DFT results

Within r²SCAN+rVV10, KNaBeBr4 (P21/m) is found to have a nearest neighbours (Be–Br) of 2.17 Å, a nearest neighbours (Na–Br) of 2.92 Å and a nearest neighbours (K–Br) of 3.21 Å.